First-principles data

At the DFT (r2SCAN) level, a V_Si defect in the near-interface region of SiO$_2$-on-Si$_{0.5}$Ge$_{0.5}$(001) with Si$_{0.5}$Ge$_{0.5}$ pseudomorphically strained to Si (0.9 Å into the Si0.5Ge0.5 from interface 1, at a site bonded to 1 Ge + 2 O + 1 Si, Fermi level at the VBM of Si0.5Ge0.5, against Si) (remark: one site in one model; not checked against measurements) shows a formation energy of the -2 charge state of 2.69 eV. According to HSE06-D3(BJ)//r2SCAN+rVV10 with a CCSD(T) cluster correction, the etch step (*O)3Si(OCH3) + HF(g) + HF(g) → (*O)2SiF(OCH3) + *OH + HF(g) (HF breaking the Si-O back bond, with a second HF as the proton's relay) on α-cristobalite SiO$_2$(101) with 4.9 OCH$_3$ per nm² (lateral cell size: 1.63 nm²) (remark: r2SCAN+rVV10 missed its lab check on barriers) has an E$_{act}$ (adsorbed reactants → TS) of 1.41 eV, a transition-state energy relative to the separated reactants of 0.59 eV and an E$_a$,rev (from adsorbed products) of 0.43 eV. At the r2SCAN ΔSCF on r2SCAN+rVV10 geometries level, an O atom (in HO2; bonded to H and O, and to Ti of the surface; donating an H bond to N) of reacted O3 (split into HO2 (with H from the slab, on Ti) and O (on Ti)) on TiN(111) with a complete NH monolayer at the would-be N positions (adsorbate coverage of 1.08 per nm²) (remark: not checked against measurements; an idealized termination; other products may be lower) shows an O 1s XPS BE shift (ref. O bonded to O in O$_3$ gas, adsorbate-free surface WF added) of -6.68 eV, an initial-state contribution to the O 1s core-level shift relative to O bonded to O in gas-phase O$_3$ (work function of the adsorbate-free surface added) of -3.49 eV and a final-state contribution ΔE$_{final}$ to the O 1s BE shift from O bonded to a neighboring O in gaseous O$_3$ (vacuum-referenced by adding the adsorbate-free surface's work function) of -3.19 eV. According to rev-vdW-DF2, SiCl$_4$ adsorbate on tetragonal WSi$_2$(112) (Si termination) precovered with N(CH$_3$)$_2$ at 4.0 nm⁻² (periodic surface cell of 1.24 square nanometres) has an intramolecular Cl–Si bond length of the adsorbed species of 2.04 Å. According to DFT (PBEsol), interstitial Fe in alpha-quartz GeO2 (P3121) (in the lowest form on its migration path) (remark: a rival form or path lies close; not checked against measurements) has a ΔV$_{rel}$ (q = +2, E$_F$ = E$_V$) of 3.2 Å³ and a charge-state +2 relaxation volume, Fermi level pinned to the conduction band edge of 13.2 Å³. At the r2SCAN with HSE06 band edges level, the Mo$_{i}$ defect in Al$_7$BN$_8$ (No. 8) (ordered alloy, under the most favorable growth conditions for the defect, Δμ_Mo = 0 eV relative to the elemental phase) (remark: a lower state may be missing; an unsure finite-size correction; not checked against measurements) shows an E$_f$(q = +6, E$_F$ = E$_{VBM}$) of -2.64 eV, an E$_f$(q = +5, E$_F$ = E$_{VBM}$) of -3.21 eV, an E$_f$(q = +4, E$_F$ = E$_{VBM}$) of -2.10 eV and an E$_f$(q = +3, E$_F$ = E$_{VBM}$) of -1.01 eV. At the DFT (r2SCAN) level, the Sc$_{Ru}$ defect in RuTi intermetallic (No. 221) shows a q$_{Bader}$(Sc) of 1.24 e, a local magnetic moment on Sc of 0 μ_B, a relaxation volume of 7.7 Å³, a nearest Sc–Ti separation of 2.74 Å and a nearest Sc–Ru separation of 3.06 Å. At the HSE06 ΔSCF level, an O atom (bonded to 2 Si at 1.65 Å with an angle of 143°; 1.7 Å from the defect's centre; at the interface) at a Si dangling bond (backed by two Si and one O) (charge 0; spin moment 1 μB; 0.6 Å into the Si from the interface) in a stack of Si(001)–HfSiO$_4$ interface (remark: atoms' shifts narrowly missed their lab check; one small model of the interface; the mean of any spin-split line) shows an O 1s CLS vs. the same atom with the defect absent of -0.09 eV. According to LAK on r2SCAN geometries, cubic SrTiO$_3$ (Pm-3m) with a 6.25% Y fraction on the Sr sublattice (1.0×10²¹ cm⁻³) (periodic dopants in the neutral charge state, lattice vectors of the r2SCAN-relaxed undoped host, spin-orbit effects omitted) (remark: not checked against measurements; forms that distort the whole host were lower) has a free-electron-to-donor ratio n/N$_D$ of 1. At the ωB97X-D3(BJ) level, the gas-phase silylation RuOF4 + SiH2Cl2 → RuO(SiHCl2)F3 + HF shows an activation entropy ΔS‡ at 298 K and 1 bar for the singlet pathway from isolated reactants of -164.0 J/(mol K) and a change in zero-point energy on going from the free reactants to the singlet transition state of -5.2 kJ/mol. At the r2SCAN on HSE06 geometries level, the (Si$_{B}$ + Si$_{B}$) complex in c-boron nitride (charge +1, spin 1/2, about C2v symmetry, nucleus: N with 4 B at 1.57 to 1.59 Å, 2.98 Å from the atom with the most spin, mean of 2 alike) shows a ¹⁴N quadrupole coupling constant e²qQ/h of 0.32 MHz and a net spin within the atom's Voronoi cell of 0.003 electrons. At the DFT-LDA level, polar orthorhombic (Pca21) Hf0.5Zr0.5O2 with Al on 6.25% of the cation sites and Ta on 6.25% of the cation sites (clamped to the polar phase's (001) plane at 0% biaxial strain, in its own lowest orientation, one quasi-random Hf14Zr14Al2Ta2O64 cell) (remark: not checked against measurements) shows a relative energy (polar Pca2_1 film = 0) of 0.0 meV per formula unit. At the DFT (r2SCAN) level, Pd migration by the interstitial mechanism in NbSi2 (P6222) shows a local magnetic moment on Pd in the transition state of 0 μ_B, a relaxation volume at the saddle point of 20.9 Å³, a shortest Pd-Si interatomic distance at the saddle point of 2.20 Å and a shortest Pd-Nb interatomic distance at the saddle point of 2.60 Å. At the DFT (r2SCAN) level, an O atom (bonded to 2 Ga and 2 Zn; to 2 Ga and 1 Zn without the defect; 2.93 Å from the defect) at an O vacancy holding one H (charge +1; as H on metal; the missing O was bonded to 1 Ga and 2 Zn; nearest metals Zn at 1.6 Å, Zn at 1.9 Å, Ga at 2.8 Å, Ga at 3.2 Å and Ga at 3.4 Å) in gallium zinc oxide (amorphous, 1 Ga per 1 Zn) (remark: not checked against measurements; a learned potential made the glass; includes a lasting rearrangement of the glass; without the cell's charged background, about 0.2 eV higher per unit of positive charge; with the core hole its sign may differ) shows an initial-state oxygen 1s core-electron binding energy minus its mean value in the film without defects of 0.14 eV and an O 1s binding energy shift without final-state effects, relative to the same atom in the absence of the defect of 0.15 eV. According to LAK with a full core hole on r2SCAN geometries, an O atom (neighbours Ga at 1.91 Å (which has 4 O), Ga at 1.92 Å (5 O), In at 2.18 Å (6 O); 3.41 Å from the defect) at an O vacancy (charge +2; the missing O was bonded to 4 In; nearest metals In at 2.0 Å, In at 2.2 Å, In at 2.5 Å, Ga at 3.2 Å and In at 3.5 Å) in amorphous In-Ga oxide (In:Ga = 1:2) (1 eV broadening, energy scale calibrated to ZnO's measured peak) (remark: such values missed their lab check; a learned potential made the glass; includes a lasting rearrangement of the glass) has a photon energy at which the O K-edge absorption cross section first reaches 0.25 Mb of 532.48 eV, an absorption-weighted mean photon energy ⟨E⟩ at the O K edge from 528 to 548 eV of 538.13 eV, an oxygen K-edge absorption peak energy (1st of 2 peaks) of 533.9 eV and an O K-edge absorption peak energy (2nd of 2 peaks) of 543.9 eV. At the HSE06 on r2SCAN geometries level, an In atom (bonded to 6 O at 2.05 to 2.43 Å) (the higher in coupling of 2 such) in indium gallium oxide (amorphous, 1 In per 1 Ga) (quenched, defect-free, sample ID 7) (remark: such values missed their lab check, which had only other elements; a learned potential made the glass) shows a C_Q (e²qQ/h) of ¹¹⁵In of -213 MHz.